Computed values

With r²SCAN on HSE06 geometries, we obtain for an iridium-for-aluminum substitution (IrAl) in wurtzite aluminium nitride (charge +1, spin 1/2, about C1 symmetry, nucleus: N with 3 Al at 1.89 to 1.92 Å and 1 Ir at 1.98 Å, 1.98 Å from the atom with the most spin) a quadrupole coupling eQVzz/h of ¹⁴N of 3.56 MHz and a net spin on the atom (in its Voronoi cell) of 0.085 electrons.
Calculations on the complex formed by a nitrogen-on-boron antisite defect and an aluminum-for-boron substitution (NB–AlB) in h-boron nitride (at the measured lattice, charge -1, spin 1/2, about C1 symmetry, nucleus: N with 2 B at 1.41 to 1.42 Å and 1 Al at 1.80 Å, 3.6 Å from the atom with the most spin) with r²SCAN on HSE06 geometries (remark: this charge is never the stable one; a lower, rearranged state exists) yield a quadrupole coupling eQVzz/h of ¹⁴N of -1.81 MHz and a net spin on the atom (in its Voronoi cell) of 0.008 electrons.
With r²SCAN on HSE06 geometries, we obtain for the complex formed by a boron-for-silicon substitution and an aluminum-for-silicon substitution (BSi–AlSi) in sinoite (disilicon dinitride oxide) (charge +1, spin 3/2, about C1 symmetry, nucleus: N with 1 B at 1.66 Å and 2 Si at 1.81 to 1.82 Å, 2.58 Å from the atom with the most spin) a quadrupole coupling eQVzz/h of ¹⁴N of 2.94 MHz and a net spin on the atom (in its Voronoi cell) of 0.699 electrons.
Calculations on the complex formed by a vacancy on the nitrogen sublattice and an oxygen-for-nitrogen substitution (VN–ON) in wurtzite gallium(III) nitride (charge +1, spin 1/2, about Cs symmetry, nucleus: N with 4 Ga at 1.93 to 1.97 Å, 3.61 Å from the atom with the most spin, mean of 2 alike) with r²SCAN on HSE06 geometries yield a quadrupole coupling eQVzz/h of ¹⁴N of -0.45 MHz and a net spin on the atom (in its Voronoi cell) of 0.025 electrons.